At the DFT (r2SCAN) level, monoclinic Cu5 Ni2 (space group C2/m) ((001) plane strained biaxially by +3.6%) shows a density of states within about 0.2 eV of the Fermi level of 0.518 states/eV per atom.